First-principles data

Q: What does DFT-r2SCAN give for PbYbF7 (space group P21)?
A: The mean Pb Bader volume is 12.9 Å^3, the mean Yb Bader volume is 11.5 Å^3 and the mean F Bader volume is 15.1 Å^3.

Q: What does DFT-r2SCAN give for monoclinic BiNbNiSe3 (space group P21/m, monoclinic)?
A: The mean Bi Bader volume is 33.5 Å^3, the mean Ni Bader volume is 12.4 Å^3, the mean Nb Bader volume is 13.3 Å^3 and the mean Se Bader volume is 28.6 Å^3.